Simulation summary

lithium manganese nitride Li2Mn4N3 (space group P2_1/c, No. 14) / r²SCAN / ρ: 4.71 g/cm^3 / signed distance to the hull of all other phases (positive above): 39 meV per atom / cohesive energy Ec: 3.91 eV atom⁻¹ / total density of states (TDOS) at EF: 0.28 per eV per atom
barium tungsten oxide Ba2WO5 (space group Pnma, No. 62) / r²SCAN / separation between the STH level and the top of the valence band: 2.33 eV / hole self-trapping energy: 0.966 eV